DFT results

K2YO6Cl [Fm-3m, No. 225] / DFT-r2SCAN / mean electron effective mass 0.62 electron masses
Mg7HgO8 [Cmmm, No. 65] / DFT-r2SCAN / mean electron effective mass 0.36 electron masses
HfZrTiTeO5 [P1, No. 1] / r2SCAN+D3(BJ) / mean electron effective mass 2.65 electron masses
BaFeSO [P21/m, No. 11] / DFT-r2SCAN (remark: doubtful) / mean electron effective mass 6.59 electron masses
CaZrSiGeO7 [P1, No. 1] / DFT-r2SCAN / mean electron effective mass 0.57 electron masses
Cu2Ga4As2Se3S [C2, No. 5] / MVS / mean electron effective mass 0.16 electron masses
Rb2Pb2S3 [C2/m, No. 12] / r2SCAN+SOC / mean electron effective mass 0.52 electron masses
YScGeO5 [C2/c, No. 15] / DFT-r2SCAN / mean electron effective mass 0.47 electron masses
CsNa2InCl6 [R3, No. 146] / DFT-r2SCAN / mean electron effective mass 0.82 electron masses
Fr2MgH4 [I4/mmm, No. 139] / DFT-PBEsol / mean electron effective mass 0.36 electron masses
Fr3At2IBr3Cl3 [Cm, No. 8] / DFT-PBEsol / mean electron effective mass 0.62 electron masses
Mg2Zn2SnSiO8 [C2/m, No. 12] / DFT (LDA) / mean electron effective mass 0.28 electron masses